Calculated properties

1. Br⁺ formation from NBr⁺ by N loss in the gas phase: ωB97M-V//ωB97X-D3(BJ) (remark: not checked against measurements) ΔE of dissociation at 0 K 3.35 eV
2. Ru(0001), with a quarter layer of O in hcp hollows (2×2), Pt atom (in C8H13Pt; bonded to 7 C, and to 2 Ru of the surface) of the adsorbed product of the step Pt(MeCp)Me3 → Pt(MeCp)Me2* + Me*, coverage 0.99 per nm²: RPBE ΔSCF on r2SCAN+rVV10 geometries (remark: its lab check passed, but had no case like this; its calibration, in a metal, may not carry over; the product may have lower forms; less sure for a transition metal in a compound) BE(Pt 4f7/2) relative to the Fermi edge with single-line experimental calibration 72.56 eV
3. m-HfO2, O-site As, charge +2, spin 1/2, on the O site with 3 Hf at a mean 2.08 Å, about C1 symmetry, nucleus: Hf with 6 O at 2.02 to 2.29 Å and 1 As at 2.83 Å, 2.83 Å from the atom with the most spin: PBEsol on HSE06 geometries (remark: this charge is never the stable one; the isotropic part lacks core polarization) isotropic component of the ¹⁷⁷Hf hyperfine tensor 59.9 MHz, axial hyperfine constant b of hafnium-177 with A∥ = a + 2b 9.43 MHz
4. TiO2(101) (anatase, clean surface), surface Ti atom (bonded to 5 O, and to O of the adsorbate; 0.7 Å below the adsorbate-free surface's top heavy atom; one of 2 alike) beside reacted hexafluoroacetylacetone (enol) (split into C5HF6O2 (on Ti) and H (on O)), coverage 0.86 per nm²: r2SCAN ΔSCF on r2SCAN+rVV10 geometries (remark: its lab check passed, but had no case like this; its calibration, in a metal, may not carry over; other products may be lower; less sure, as electrons probably drifted into a level that the hole pulls down; less sure for a transition metal in a compound) Ti 2p3/2 core ionization energy (relative to the vacuum level of the surface with no adsorbate, calibrated using one experimental peak) 463.36 eV
5. a-In–Ga–Zn–O with cation ratio In:Ga:Zn = 4:1:1, H atom (neighbours Zn at 1.73 Å (which has 4 O); nearest O at 2.21 and 2.54 Å) at interstitial H (charge 0; as H on metal; nearest metals Zn at 1.7 Å, In at 2.7 Å, In at 2.7 Å, In at 2.8 Å and In at 3.0 Å): HSE06 on r2SCAN geometries (remark: a learned potential made the glass; this form is never the stable one in HSE06) s-orbital spin population in the atom's PAW sphere 0.235 electrons
6. zinc blende BP [F-43m], B-site Ni: DFT-HSE06 (remark: this method missed its lab check on levels) PL band width W(300 K) for hole capture by the -1 state 0.24 eV
7. polar orthorhombic (Pca21) Hf0.5Zr0.5O2 with Gd on 6.25% of the cation sites and compensating vacancies on 1.56% of the O sites, (111) film at -2% biaxial strain, one quasi-random Hf15Zr15Gd2O63 cell: r2SCAN+rVV10 mean net Bader charge of Gd 2.19 e, mean net Bader charge of Hf 2.72 e, mean net Bader charge of Zr 2.68 e, mean net Bader charge of O -1.36 e
8. polar orthorhombic (Pca21) HfO2 with Y on 6.25% of the cation sites and compensating vacancies on 1.56% of the O sites, (001) film at +3% biaxial strain, one quasi-random Hf30Y2O63 cell: r2SCAN+rVV10 mean Born effective charge on Y atoms 3.93 e, mean Born effective charge on Hf atoms 5.16 e, mean Born effective charge on O atoms -2.58 e
9. Al0.75Sc0.25N, layered hexagonal, buckling suppressed by constraint, In dopant on 2.08% of cation sites, stress-free, one quasi-random Al35Sc12InN48 cell: r2SCAN+rVV10 (remark: the same calculation in HSE06 missed its lab check) calculated band gap (counting any defect levels) 2.3 eV
10. WC [P-6m2], free-standing [2-1-10] NW (diameter 1.54 nm), 52 atoms per repeat, as W26C26, 300 K, current along the wire: PBEsol on rescaled r2SCAN geometries (remark: not checked against measurements; functionals differ widely on its moments; its moments gain little, and may vanish with more k-points; the k-mesh may miscount a channel) ballistic conductance at -0.2 eV relative to the Fermi level 13.1 G₀, ballistic conductance at -0.1 eV relative to the Fermi level 12.9 G₀, ballistic conductance at +0.1 eV relative to the Fermi level 12.6 G₀, ballistic conductance at +0.2 eV relative to the Fermi level 15.0 G₀
11. CaCu [P21/m], r2SCAN structure, axes b < a < c: r2SCAN + Boltzmann transport with a constant mean free path (remark: not checked against measurements) three-axis-averaged transverse orbital Δρ/ρ(0) at Bℓ = 100 T nm (ℓ the mean free path) 5.0 %, three-axis-averaged transverse orbital Δρ/ρ(0) at Bℓ = 1000 T nm (ℓ the mean free path) 85 %, longitudinal orbital MR (three-axis average, field × mean free path = 100 T nm) 1.8 %, longitudinal orbital MR (three-axis average, field × mean free path = 1000 T nm) 20 %
12. substitutional F at the Ti site 4.7 Å below the Si-terminated C54-TiSi2(111) surface, axes a < b < c, F relaxes off the site: rev-vdW-DF2 (remark: the clean surface is partly reconstructed) h_F above the clean-surface top atomic plane -5.34 Å, F offset from the lattice site 1.36 Å, nearest-neighbor F–Si distance 1.82 Å, nearest-neighbor F–Ti distance 2.26 Å, net charge on fluorine (Bader partitioning) -0.91 e, maximum host-atom displacement 0.35 Å
13. surface step CH2CHCH2* + O* → CH2CCH2* + OH* on the (111) face of molybdenum: harmonic transition-state theory on r2SCAN+rVV10//rev-vdW-DF2 (remark: the same calculation in rev-vdW-DF2 missed its lab check on barriers) log10 of the forward rate constant in s⁻¹ at 200 °C, per site at unit coverages 0.9, log10 of the forward rate constant in s⁻¹ at 300 °C, per site at unit coverages 3.0, log10 of the forward rate constant in s⁻¹ at 400 °C, per site at unit coverages 4.5, log10 of the backward rate constant in site⁻¹ s⁻¹ at 300 °C and unit coverages 7.1
14. the aqueous cleavage of the Al-O bond of AlF2(H2O)-OAl(OH)2(H2O) (a cluster model of Al2O3) by H3PO4, 3 further explicit waters, etchant at 1 mol/L, a path on which the metal first binds the new group: r2SCAN-D4/SMD//B3LYP-D4 (remark: this method missed its lab check; the metal has fewer neighbors than in many solids, so may react far more easily than its film; the metal may hold too few waters; ωB97M-V's barriers on metals are below measured ones; forms with a further bridge, which can be much lower, were left out) ΔG‡(25 °C, largest rise from reactants or any earlier minimum) 33.2 kJ/mol, lg(k/s⁻¹) per bond from Eyring theory at 25 °C and c(etchant) = 1 mol/L 7.0
15. diamond cubic Si, defect pair of a lattice vacancy and a substitutional Ge impurity, charge +1, spin 1/2, about Cs symmetry: PBEsol on HSE06 geometries (remark: sensitive to the k-mesh) net spin magnetization summed over all Ge sites 0.08 electrons, net spin magnetization summed over all Si sites 0.92 electrons
16. amorphous Al2O3 with 7.2 F atoms/nm², C atom (bonded to 3 H and C) of intact adsorbed EtOH, coverage 0.90 per nm²: r2SCAN+rVV10 (remark: one small patch, and a learned potential made the glass; the surface is metastable, as it has a lower form) length of the C–H bond 1.09 Å, bond distance R(C–C) 1.50 Å, height z (z = 0 at the top heavy atom of the adsorbate-free surface) 0.9 Å
17. one Cd atom on suspended graphene with a tetravacancy of one C and its three nearest neighbours, mono-H-terminated at all 6 rim atoms: r2SCAN+rVV10 (remark: this method missed its lab check) binding strength at the deepest site, measured from the isolated atom (positive if bound) 0.22 eV, energy at the top of the pass-through barrier, relative to the atom far from the sheet 2.26 eV, E_f at the lowest-energy site (μ_Cd = bulk Cd) 1.11 eV, ETS for penetration vs. bulk Cd 3.59 eV, ΔE at the most stable site, relative to an adatom on the defect-free sheet -0.05 eV, energy of the penetration transition state referenced to the adatom on the pristine sheet 2.44 eV
18. OH(ads) on clean Rh(111), coverage 1.01 per nm², intact: r2SCAN+rVV10 shortest O_ads–Rh_surf bond distance 2.12 Å, largest O-H bond length change, adsorbed minus free molecule -0.010 Å
19. TiN(111) with a mixed O/OH termination (O:OH = 2:1) filling all sites of the next N layer, surface Ti atom (bonded to 3 O, and to 2 F of the adsorbate; 1.0 Å above the adsorbate-free surface's top heavy atom) beside reacted XeF2 (split into Xe (with no bond to the surface) and 2 × F (on Ti)), coverage 1.08 per nm²: r2SCAN ΔSCF on r2SCAN+rVV10 geometries (remark: its lab check passed, but had no case like this; an idealized termination; its calibration, in a metal, may not carry over; other products may be lower) BE(Ti 2p3/2) relative to the Fermi edge with single-line experimental calibration 456.48 eV
20. I substituting for one Al atom at a depth of 4.4 Å in Al/Ir-terminated IrAl(110): RPBE on rescaled rev-vdW-DF2 geometries (remark: the same calculation in rev-vdW-DF2 missed its lab check on pure metals) substitution energy of I for Al (I referenced to gas-phase HI minus ½ H2, Al to solid Al) 7.68 eV
21. SiCl2OH* dissociation to SiCl2* + OH* on Si-terminated MoSi2(112) (tetragonal phase): rev-vdW-DF2 (remark: not checked against measurements) reaction energy for separately adsorbed reactants and products -0.13 eV
22. RuCl2(CO)3* + SiH3* → RuCl(CO)3* + SiH3Cl* on Ru/Si-terminated RuSi(110) (CsCl-type): harmonic transition-state theory on optB88-vdW//rev-vdW-DF2 (remark: the same calculation in rev-vdW-DF2 missed its lab check on barriers; a lower path, on which other bonds change too, may exist; a much lower path may exist) log10 of the forward rate constant in s⁻¹ at 200 °C, per site at unit coverages -3.9, log10 of the forward rate constant in s⁻¹ at 300 °C, per site at unit coverages -1.0, log10 of the forward rate constant in s⁻¹ at 400 °C, per site at unit coverages 1.0, log10 of the backward rate constant in site⁻¹ s⁻¹ at 300 °C and unit coverages -4.8
23. charge-compensated Sr-doped tetragonal HfO2 (P42/nmc) with Sr on 3.12% of cation sites and vacancies on 1.56% of O sites, clamped to the polar phase's (001) plane at -3% biaxial strain, in its own lowest orientation, one quasi-random Hf31SrO63 cell: DFT-PBEsol (remark: the same calculation in r2SCAN+rVV10 missed its lab check; the tetragonal cell is distorted, and is tetragonal only on average) tr(ε^S)/3 (static, relative) 38.0, out-of-plane static k value at fixed strain (4-fold axis perpendicular to the film plane) 30.7, smallest principal component of the clamped static dielectric tensor 24.5, intermediate principal value of the clamped static dielectric tensor 30.2, largest principal static relative permittivity ε^S 59.3
24. amorphous SiO2 with 4.1 OH per nm², etch step (*O)3Si(OH) + HCl(g) → (*O)2SiCl(OH) + *OH (HCl breaking the Si-O back bond), at a site where one Si atom starts bonded to O at 1.59, O at 1.61, O at 1.64, O at 1.65 Å, 1.45 nm² cell: HSE06-D3(BJ)//r2SCAN+rVV10 (remark: r2SCAN+rVV10 missed its lab check on barriers; one patch of a glass that a learned potential made; one site of one small amorphous model; the surface is metastable, as it has a lower form) activation energy from the adsorbed state 1.25 eV, relative energy of the transition state, with the separated reactants as zero 0.76 eV, Eb,rev 0.22 eV